Computed values

* BaPt4Ga6 in P-6m2: r2SCAN mean atoms-in-molecules (AIM) charge on Ba 1.27 e, mean atoms-in-molecules (AIM) charge on Pt -1.18 e, mean atoms-in-molecules (AIM) charge on Ga 0.58 e
* KPb2TiBr8 (potassium lead titanium bromide) in #2: r²SCAN+U+rVV10 ΔEf -1.30 eV/atom
* As3Ni4PY2 in #115: r2SCAN mean atoms-in-molecules (AIM) charge on Y 1.76 e, mean atoms-in-molecules (AIM) charge on Ni -0.19 e, mean atoms-in-molecules (AIM) charge on As -0.70 e, mean atoms-in-molecules (AIM) charge on P -0.68 e
* HgCrIO6 in P312: r2SCAN Weiss temperature θW -97 K